Crystal, System, Functional, Remark, Electrostatic potential of the top vacuum region relative to the bottom one [mV]
"top-layer ZrSSe (S-Zr-Se from the bottom) over bottom-layer GaSe, AbbA BcA stacking", "sites lettered from the bottom, anions in capitals, strained to a common lattice", HSE06-D3(BJ) on r2SCAN+rVV10 geometries, not checked against measurements, -69.7